Within harmonic transition-state theory on RPBE//rev-vdW-DF2, the reaction SiCl2I* → SiCl2* + I* on Si-terminated Mo5Si3(110) (remark: the saddle is mainly another motion than the bond's breaking) is found to have a log10(kf/s⁻¹) at 200 °C of 13.0, a log10(kf/s⁻¹) at 300 °C of 13.1, a log10(kf/s⁻¹) at 400 °C of 13.1 and a common logarithm of the rate constant of the back reaction in s⁻¹ per site, at 300 °C and unit coverages of -1.1.

the gas-phase dissociation V(tBu)Cl3 → V(tBu)Cl2 + Cl was studied in r2SCAN-D4//ωB97X-D3(BJ) (remark: not checked against measurements), where its BDE at 0 K equals 3.77 eV.

Within PBEsol ΔSCF on r2SCAN+rVV10 geometries, an F atom (bonded to Al of the surface) of reacted hexafluoroacetylacetone (enol) (split into C5H2F5O2 (on Al and N) and F (on Al)) on bare AlN(10-10) (coverage 1.08 per nm²) (remark: its lab check passed, but had no case like this; other products may be lower) is found to have a F 1s binding energy (referenced to the vacuum level of the adsorbate-free surface, calibrated to one measured line) of 688.78 eV.

Within harmonic transition-state theory on r2SCAN+rVV10//rev-vdW-DF2, the reaction Ru(EtCp)2* → Ru(cyclo[C(CH2CH3)CCHCHCH])(EtCp)* + H* on Ru(10-15) precovered with 5.9 NH per nm² (lateral cell area: 1.69 nm²) (remark: the same calculation in rev-vdW-DF2 missed its lab check on clean surfaces' barriers; the layer rearranges into a higher form than its reference, and a lower one may exist; the search may have missed a lower arrangement of the layer; the barrier may be too low, as DFT didn't follow the whole path; may be too fast, as any rise to the separated fragments isn't counted) is found to have a log10 of the reactive sticking probability at 300 °C, assuming no blocking by the layer of 0.0.

Within PBEsol on r2SCAN geometries, one impact of a neutral 25 eV Ar atom on initially bare TiN(100), after adding 8.4 O per nm² (normal incidence, impact parameter 1.91 Å to O (0.2 Å above the top) and 0.89 Å to N (2.0 Å below the top), slab at 0 K, at the instant of peak force on the projectile) (remark: not checked against measurements; one trajectory, not a mean) is found to have a potential energy U, with U = 0 for the slab at rest and the projectile infinitely far away of 13.59 eV.

Within r2SCAN+rVV10, the band of the N-C stretch of CH2 bonded to C and N (mixed with the N-C stretch of CH3 bonded to N; the higher in wavenumber of 2 such; 2 modes per cell) at the reacting site after the step O-H* + Hf(NEtMe)4 → O-Hf(NEtMe)3* + HNEtMe on (OH + H)/Si(100)-(2×1) with one pair on every dimer and all pairs oriented alike along the row (A_cell = 1.2 nm²) (remark: the product may have lower forms) is found to have a bond length averaged over the stretching bonds of 1.464 Å, a Cartesian force constant of the bonded pair projected onto the bond axis of 17.9 eV/Å² and a band composition (share of the assigned motion) of 37 %.

A defect pair of an yttrium dopant on an aluminum site and an aluminum monovacancy (Y_{Al}–V_{Al}) in corundum (Al2O3) (charge -3, atom: Al with 6 O at 1.79 to 2.00 Å, 2.5 Å from the defect) was studied in r2SCAN ΔSCF (remark: such values missed their lab check, which had only other elements), where its Al 2p core-level binding energy shift from the defect-free crystal equals -1.63 eV, its initial-state Al 2p binding-energy shift with respect to the pristine crystal equals -1.63 eV and its final-state relaxation contribution to the Al 2p BE shift from the perfect-lattice value equals 0.00 eV.

A surface O atom (bonded to Si, and to Ti of the adsorbate; 0.5 Å below the adsorbate-free surface's top heavy atom; one of 2 alike) beside the adsorbed product of the step O-H* + O-TiBr3* → (O)2TiBr2* + HBr (earlier: TiBr4 binds at O-H and loses Br as HBr) on amorphous SiO2 with a surface OH density of 4.1 nm⁻² (adsorption density 0.69 nm⁻²) was studied in r2SCAN ΔSCF on r2SCAN+rVV10 geometries (remark: its lab check passed, but had no case like this; one small patch, and a learned potential made the glass; the surface is metastable, as it has a lower form; the product may have lower forms), where its O 1s binding energy (referenced to the vacuum level of the adsorbate-free surface, calibrated to one measured line) equals 537.35 eV, its EB(O 1s) − EB(substrate O 1s) equals -0.85 eV, its O 1s core-level shift excluding final-state screening, relative to the same line of the substrate equals -0.04 eV and its final-state (screening) contribution to the O 1s binding energy shift from the substrate line equals -0.81 eV.

Within r2SCAN+rVV10, the band of the antisymmetric Mo-F stretch of F bonded to Ir and Mo (one mode per cell) at the reacting site after the step MoF6 → MoF5* + F* on bare Ir(111) surface (A_cell = 1.0 nm²) (remark: such values missed their lab check in r2SCAN+rVV10; the product may have lower forms) is found to have an ω_harm of 340 cm⁻¹.

Within ωB97X-D3(BJ), the gas-phase protolysis Ir(CH2CHCHCH2)Cp + HI → Ir(CH2CHCHCH2)I + CpH is found to have a Δ‡S at 298 K and 1 bar (singlet PES, referenced to separated reactants) of -140.5 J/(mol K) and a ZPVE term in the enthalpy barrier for the singlet channel with respect to infinitely separated reactants of 10.2 kJ mol⁻¹.

Within HSE06, an O atom (bonded to 3 Ga at 1.96 to 2.02 Å and 1 In at 2.24 Å; 3.0 Å from the defect's centre; 6.3 Å into the amorphous InGa3Zn2O8 from the other interface) at interstitial O (charge -2; 6.5 Å into the amorphous InGa3Zn2O8 from the interface) in a stack of all-amorphous Al2O3-on-InGa3Zn2O8 stack (remark: one small model of the interface; includes a wider rearrangement of the stack; atoms move off their sites) is found to have a q_IAO(O) in the ground state of -0.80 e.

A potassium dopant on an arsenic site (K_{As}) in alpha-As2Te3 (4i site, CN = 3 (Te), mean d = 2.67 Å) was studied in r2SCAN+rVV10, where its nearest-neighbour K–Te distance, charge state 0 equals 3.26 Å, its magnitude of the K displacement from its lattice site for defect charge 0 equals 0.62 Å, its nearest-neighbour K–As distance, charge state -2 equals 3.16 Å and its magnitude of the K displacement from its lattice site for defect charge -2 equals 0.93 Å.